{"compound": "4H-SiC", "space_group": "P63mc", "system": "C on Si's site next to C on Si's site, 4H polytype, charge +2, C1 symmetry, local vibrational mode: the 3rd highest of 4 found about its light atoms", "method": "r2SCAN", "remark": "the structure may be metastable in r2SCAN; the structure changed as it relaxed; further local modes may be missing; may lie within the host's longitudinal optical band", "¹²C→¹³C isotope shift of the harmonic frequency with both defect C atoms substituted [cm-1]": -19.5}
{"compound": "amorphous Ta2O5", "system": "reaction Ta-O + H2 → Ta-H + H-O of one molecule with one Ta-O bond, at one 1.98 Å bond picked for a low transition state and for a low product, with the attacked Ta bonded to 5 O, and the leaving O to 2 Ta at an angle of 105° to the bond", "method": "rev-vdW-DF2 on r²SCAN+rVV10 geometries", "remark": "barely checked against measurements; a learned potential made the glass; other bonds change too; probably about 0.2 eV too low, to judge by coupled cluster on molecules; the search is unsure in glasses with a metal; reducing the cations instead may be far more favourable; the attacked bond doesn't fully break", "relative TS energy ΔETS (w.r.t. the gas-phase reactant and guest-free glass) [eV]": 0.71, "activation barrier ΔE‡ referenced to the molecule's most stable precursor state at the bond [eV]": 0.70}
{"compound": "Ge–Si bond-breaking step in the wet etching of SiGe (modeled by the GeH2(SiH3)-SiH3 cluster) by aqueous HF with HCl", "system": "1 M pre-complexed etchant, +3 explicit H2O, direct reaction, no adduct formed", "method": "ωB97M-V/C-PCM//B3LYP-D4", "remark": "this method missed its lab check", "Gibbs free energy of the reactant complex relative to the separated reactants at 25 °C [kJ/mol]": 41.5, "free energy of activation for Ge–F bond formation with Ge–Si bond cleavage and 3 hydrogen transfers at 25 °C, measured from the isolated reactants [kJ/mol]": 172.2, "Gibbs free energy of the product complex relative to the separated reactants at 25 °C [kJ/mol]": 22.1}
{"compound": "gaseous Al(acac)", "system": "name: (acetylacetonato)aluminium", "method": "ωB97M-V//ωB97X-D3(BJ)", "multiplicity of the electronic ground state": 1}
{"compound": "HfO2 in the polar orthorhombic (Pca2₁) phase with anion-site N (6.25%) and compensating vacancies on 3.12% of the O sites", "system": "Hf32O58N4 simulation cell under stress-free conditions, homogeneous 180° switching with the roles of the ferroelectric and spacer layers reversed", "method": "r²SCAN+rVV10", "transition-state volume per cation [Å3]": 33.27, "computed energy gap (at the transition state) [eV]": 3.71}
{"compound": "non-crystalline HfO2 with 6.7 surface OH groups per square nanometer", "system": "reaction O-[C3H9Si]* + Ru(EtCp)2 → O-Ru(EtCp)* + [C3H9Si]EtCp (Ru(EtCp)2 = bis(ethylcyclopentadienyl)ruthenium) at a full inhibitor layer of (dimethylamino)trimethylsilane (bound by SiMe3(NMe2) + H* → SiC3H9* + C2H7N; 2.5 per nm²), at a gas pressure of 10 Pa, in a 1.19 nm² simulation cell", "method": "transition-state theory on HSE06-D3(BJ)//r²SCAN+rVV10", "remark": "not checked against measurements; from a constrained structure, not a true saddle; one patch of a glass that a learned potential made; the final products' energy is unknown; with estimated vibrations", "log10(r_net / s⁻¹) per site at 150 °C, competing reactions neglected": -53.9, "log10(r_net / s⁻¹) per site at 250 °C, competing reactions neglected": -44.0, "log10(r_net / s⁻¹) per site at 350 °C, competing reactions neglected": -37.2}
{"compound": "bare CoSi2(111) slab whose topmost trilayer is Si–Co–Si", "system": "C atom (bonded to 3 H and N; one of 2 alike) of intact adsorbed HNMe2, adsorbed at an areal density of 0.91/nm²", "method": "PBEsol ΔSCF on r²SCAN+rVV10 geometries", "remark": "not checked against measurements", "core-level C 1s binding-energy shift (relative to C bonded to 3 H and N in gaseous HNMe2, after adding the adsorbate-free surface's work function) [eV]": -0.25}
{"compound": "gas-phase reaction InMe2(SiH3) → InMe(SiH3) + Me", "method": "a collision-limit estimate on r²SCAN-D4//PBE0-D3(BJ)", "remark": "not checked against measurements", "log10 of an upper bound on the high-pressure rate constant in s⁻¹ at 200 °C": -8.6, "log10 of an upper bound on the high-pressure rate constant in s⁻¹ at 300 °C": -4.1, "log10 of an upper bound on the high-pressure rate constant in s⁻¹ at 400 °C": -0.9}
{"compound": "ordered Hf0.5Zr0.5O2", "space_group": "Pc, monoclinic", "system": "H_i–O_i center, polar orthorhombic phase, Hf and Zr in alternate (001) planes, charge -1, on the O site with 2 Hf at 2.04 to 2.14 Å and 1 Zr at 2.17 Å, atom: O with 1 H at 0.98 Å, 1 Hf at 2.13 Å, 2 Zr at 2.24 to 2.34 Å and 5 O at 2.35 to 2.75 Å, part of the defect", "method": "r2SCAN", "ground-state Bader charge of O [e]": -1.32}
{"compound": "amorphous mixed oxide of indium, gallium and zinc in the atomic proportions 1:2:1", "system": "O atom (bonded to 1 In and 2 Ga; 3.51 Å from the defect) at an O vacancy holding one H (charge -1; as H on metal; the missing O was bonded to 1 In and 2 Ga; nearest metals Ga at 1.9 Å, In at 2.5 Å, Ga at 2.7 Å, In at 3.0 Å and In at 3.6 Å)", "method": "HSE06 on r²SCAN geometries", "remark": "such values missed their lab check; a learned potential made the glass; metals trap two of the electrons, and in HSE06 such forms are almost never as stable as charge +1; includes a lasting rearrangement of the glass", "¹⁷O quadrupole coupling C_Q (eQV_zz/h) [MHz]": 5.90}
{"compound": "bare Co(0001)", "system": "ethanol adsorbed, 0.84 nm² cell", "method": "transition-state theory on rev-vdW-DF2//r²SCAN+rVV10", "remark": "this method missed its lab check on desorption", "Arrhenius E_des for intact molecular desorption at 250 °C [eV]": 0.53, "log10 of the molecular desorption rate constant in s⁻¹ at 150 °C": 9.8, "log10 of the molecular desorption rate constant in s⁻¹ at 250 °C": 11.0, "log10 of the molecular desorption rate constant in s⁻¹ at 350 °C": 11.8, "log10 of the molecular desorption rate constant in s⁻¹ at 450 °C": 12.3}
{"compound": "bare Mo(110)", "system": "surface Mo atom (bonded to H and 10 Mo, and to Cl of the adsorbate; level with the adsorbate-free surface's top heavy atom) beside reacted HfCp2Cl2 (split into C10H9ClHf (on Mo), H (on Mo) and Cl (on Mo)), coverage 0.89 per nm²", "method": "r²SCAN+rVV10", "remark": "other products may be lower", "bond length d(Mo-H) [angstrom]": 1.97, "lower end of the Mo–Mo bond-length range [angstrom]": 2.66, "longest Mo-Mo bond distance [angstrom]": 3.19, "Mo–Cl(ads) bond length [angstrom]": 2.63}